When the (110) surface of SrAg2GeS4 (space group Pmn21) (10.6 Å film) is calculated with hybrid DFT (HSE06), the conduction band minimum below the vacuum level is 3.05 eV. We ran MACE-MPA-0 (machine-learned potential) on the V_{Pd} (q = 0) defect (site 4 of 7) in intermetallic Pd13In3 (space group Amm2, No. 38) (32-atom simulation cell, Pd-rich chemical potentials) and found that its formation enthalpy is 1.23 eV. When a neutral Ga vacancy in AgGa2Al5 (space group C2/m) (32-atom cell) is calculated with MS0, the electronic density of states near the Fermi level (within about 0.4 eV) is 0.360 states/eV per atom. When the (11-20) surface plane of ordered Cd0.8Hg0.2S0.2Te0.8 (space group R3m, No. 160) (film thickness 6.8 Å) is calculated with hybrid DFT (HSE06), the valence band maximum below the vacuum level is 5.74 eV. When the (001) surface plane of chromium palladium arsenide (CrPdAs) (space group Pnma, No. 62) (film thickness 11.3 Å) is calculated with DFT (PBEsol), the net magnetization is 1.03 μB per atom. We ran r²SCANh on ordered Hf0.5Zr0.5SSe (space group P21/m, No. 11) and found that its computed largest energy gap near the Fermi level is 1.466 eV and its computed electronic gap between occupied and empty levels is 1.466 eV. We ran hybrid DFT (HSE06) on the (110) surface plane of potassium ruthenium bromide (K2RuBr6) (space group C2/m, No. 12) (film thickness 11.7 Å) and found that its maximum local spin moment is 1.604 μ_B. When the S_{O} defect (site 1 of 3) in CrYO4F (space group C2/m, No. 12) (substitution level 1/16) is calculated with hybrid DFT (HSE06), the energy of substitution is 2.84 eV. When the In_{Ge} defect in Cu2Sb-type manganese aluminum germanide (substitution level 1/8) is calculated with hybrid DFT (HSE06), the electronic density of states near the Fermi level (within about 0.4 eV) is 0.281 states/eV per atom, the spin polarization near the Fermi level is -14.68 %, the net spin magnetisation per cell is 28.82 μ_B and the maximum local spin moment is 3.904 μ_B. We ran LAK on ordered Cs0.5Rb0.5Ag3TeS (space group Cm, No. 8) (remark: doubtful: it includes the strain energy of another functional's geometry) and found that its formation energy from the elements is -0.54 eV/atom. We ran hybrid DFT (HSE06) on Zn substituting for Hg in Sr2HgO2Br2 (space group C2/m) (1 in 4) and found that its a is 11.88 Å, its b lattice parameter is 4.051 Å, its cell length c is 8.066 Å, its avg. dopant–NN distance (2 neighbors) is 1.798 Å and its relative change in mean atomic volume is -1.554 %. When the (10-11) surface plane of intermetallic Ta4Mo (space group R-3m, No. 166) (film thickness 11.5 Å) is calculated with DFT (PBEsol), the electronic density of states near the Fermi level (within about 0.2 eV) is 1.019 states/eV per atom. We ran DFT (PBEsol) on the (11-20) surface plane of potassium scandium sulfide (KScS2) (space group R-3m, No. 166) (film thickness 5.7 Å) and found that its surface energy σ is 0.73 J m⁻². When the C_{N} defect (next to 3 Al and 1 Mo) in molybdenum aluminum nitride (MoAlN2) (space group P3m1, No. 156) (dopant: C, 12.5%) is calculated with DFT (r2SCAN), the electronic density of states near the Fermi level (within about 0.4 eV) is 0.553 states/eV per atom. When a thin (110)-oriented layer of ordered Zr0.5Ti0.5Pd (~13 Å thick, indexed on the ordered crystal's axes, outermost Pd replaced by Ni) is calculated with hybrid DFT (HSE06), the electronic density of states near the Fermi level (within about 0.2 eV) is 0.634 states/eV per atom. We ran mBEEF on Pt substituting for Sb (site 1 of 2) in hexagonal GeSb4Te7 (space group P-3m1) (1 in 16) (remark: doubtful: it includes the strain energy of another functional's geometry) and found that its energy of substitution is 0.24 eV. We ran PET-OMAD-S (machine-learned potential) on cesium tetrabromogallate (CsGaBr4) (space group Pnma, No. 62) and found that its average volume per atom is 37.6 Å^3/atom. We ran HSE06+D3(BJ) on In2Al2SSe3 (space group Pm) and found that its average volume per atom is 24.9 Å^3/atom. When β-plutonium sesquioxide is calculated with DFT (PBEsol) (remark: doubtful), the electronic density of states near the Fermi level (within about 0.4 eV) is 1.742 states/eV per atom and the spin polarization near the Fermi level is 99.97 %. We ran MEAM (force field) on intermetallic Nb8Fe (space group Fmmm, No. 69) and found that its K0 is 173 GPa. We ran DFT (PBEsol) on the Pu_{Ni} (q = 0) defect in plutonium nickel silicide (PuNi2Si2) (space group I4/mmm, No. 139) (40-atom supercell) and found that its electronic density of states near the Fermi level (within about 0.4 eV) is 1.648 states/eV per atom, its spin polarization near the Fermi level is 10.59 %, its net spin magnetisation per cell is 4.976 μ_B and its maximum local spin moment is 4.728 μ_B. When HfTiZrNi4Si4 (space group Imm2) is calculated with PET-OMat-S (machine-learned potential), the K0 is 169 GPa. When the (010) surface plane of intermetallic VMo3 (space group Immm, No. 71) (film thickness 8.7 Å) is calculated with N12, the WF is 4.26 eV. When the Cd_{Sn} defect (site 2 of 3) in intermetallic ZrMn6Sn6 (space group P6/mmm, No. 191) (substitution level 1/18) is calculated with PBEsol+DMFT, the max. long-lived d moment (PM state) is 2.419 μ_B and the max. d-shell μ_inst is 2.915 μ_B.